First-principles data

Ir(001)/Ti-terminated PbTiO₃(100) interface | r2SCAN+rVV10 (remark: this method failed a lab check: a work of adhesion's change between two substrates) | W_sep: 1.84 J/m^2 | work of adhesion (limited to the metal's work of cohesion): 1.84 J/m^2 | equilibrium wetting angle θ_eq: 119 °
LaP(100)/AlGaAs₂(100) [zincblende (110)] | r2SCAN+rVV10 | W_sep: 0.76 J/m^2 | shortest interfacial contact distance: 2.41 angstrom | interface dipole Δ: -0.79 eV
TbAs(100)/LiNbO₂(0001) | r2SCAN+rVV10 (remark: this method failed a lab check: work of separation) | W_sep: 0.86 J/m^2
P63/mmc Er(0001) on Cmcm BaPd(010) | r2SCAN+rVV10 | W_sep: 1.60 J/m^2 | shortest interfacial contact distance: 2.65 angstrom | contact potential difference: 1.29 eV
LiNbO₂(0001)/FeP₂(001) | r2SCAN+rVV10 | W_sep: 1.06 J/m^2 | shortest interfacial contact distance: 2.37 angstrom | interface dipole Δ: -3.09 eV
Cmc21 Si2N2O(110) on Pnma Mg2SiO4(010) | r2SCAN+rVV10 | W_sep: 2.85 J/m^2 | shortest interfacial contact distance: 1.64 angstrom | interface dipole Δ: 1.47 eV
P-4m2 AlInAs2(001) [zincblende (100)] on Fm-3m LiCl(100) | r2SCAN+rVV10 | W_sep: 0.26 J/m^2 | shortest interfacial contact distance: 3.00 angstrom | interface dipole Δ: 0.56 eV
AlInN₂(100) [wurtzite (11-20)]/RuP₂(010) | r2SCAN+rVV10 | W_sep: 2.27 J/m^2 | shortest interfacial contact distance: 1.69 angstrom | interface dipole Δ: -0.52 eV
Zn₂SiO₄(112̄0)/ZnTiO₃(101̄4) | r2SCAN+rVV10 | W_sep: 1.57 J/m^2 | shortest interfacial contact distance: 1.90 angstrom | interface dipole Δ: 0.57 eV
Cu(001)/layered boron nitride-type BN(0001) interface | r2SCAN+rVV10 (remark: this method failed its lab check) | W_sep: 0.46 J/m^2 | work of adhesion (limited to the metal's work of cohesion): 0.46 J/m^2 | equilibrium wetting angle θ_eq: 141 ° [experiment: Cu on BN (cubic): work of adhesion 0.127 J/m² (polycrystal, liquid metal, high pressure high temperature contact, from solidified droplets, wetting angle)]
SiSe₂(010)/CuFeO₂(011̄2) | r2SCAN+rVV10 | W_sep: 0.33 J/m^2 | shortest interfacial contact distance: 2.91 angstrom | interface dipole Δ: -0.49 eV
P21/m HfSe3(001) on Pm-3m LaAlO3(110) | r2SCAN+rVV10 | W_sep: 0.45 J/m^2 | shortest interfacial contact distance: 3.32 angstrom | interface dipole Δ: -0.37 eV